Calculated properties

We ran r2SCAN+rVV10 on Pt2Sb3Te [Pc] and found that its shear modulus is 56 GPa and its Young modulus is 145 GPa.
We ran HSE06 on BaCa(CO3)2 [P321] and found that its calculated minimum direct energy gap is 6.10 eV.
When Co2 H3 O7 Re1 [No. 147] (scheme: MBD-FI, parts: layers) is calculated with HSE06+TS (on r2SCAN+U+rVV10's structures), the HSE06 exfoliation energy E_exf with TS dispersion correction is 14.4 meV Å⁻².
When As2 Cs24 Sn7 Te23 [No. 1] is calculated with HSEsol, the calculated fundamental gap including spin–orbit effects is 1.59 eV and the signed distance to the hull of all other phases (positive above) is 9 meV/atom.
We ran PBEsol on La3Zr4Ti2N9 [C2/m] and found that its heat of formation is -1.71 eV atom⁻¹.
We ran TASK on rock-salt BaO [Fm-3m] and found that its calculated offset of the lowest direct gap above the band gap from the TASK meta-GGA is 0.00 eV.
We ran r2SCAN+rVV10 on the (103) facet of Ba1 O1 Sn1 [No. 129] (remark: perhaps lowered by a distortion) and found that its specific surface energy is 0.41 J/m2.
We ran r²SCAN on O32 Sc1 Ti15 [No. 119] and found that its total magnetic moment per atom is 0.00 μB/atom.
When HfBeSi [P63/mmc] is calculated with r²SCAN, the total magnetic moment per atom is 0.00 μB/atom.
When NaYMnO4 [Pbcm] is calculated with r²SCAN (remark: the magnetic order is undecided), the total magnetic moment per atom is 0.43 μB/atom.
When Ge9 Mg7 O24 [No. 3] is calculated with r²SCAN, the volume is 11.2 Å³ per atom.
We ran r²SCAN on B1 Cu11 Gd1 O16 P3 [No. 8] and found that its volume is 11.9 Å³ per atom.
When Hg3 Mg1 S4 [No. 215] is calculated with HSE06, the calculated minimum direct energy gap is 1.37 eV.
When a dilute Cu impurity in C15 Hf10 Ta6 [No. 229] is calculated with r²SCAN, the dissolution energy of copper is 3.04 eV, the E_sol(Cu) at the solubility limit is 3.04 eV, the ΔV per Cu atom is 9.2 Å^3 and the heat of solution at saturation minus that from the element is 0.00 eV.
When Hf5 O2 [No. 15] is calculated with r²SCAN, the r2SCAN-calculated hydrogen adsorption energy ΔE_H is -1.18 eV.
When the (010) facet of C3 Ga1 N1 Si3 [No. 25] is calculated with r²SCAN, the specific surface energy is 2.95 J/m2.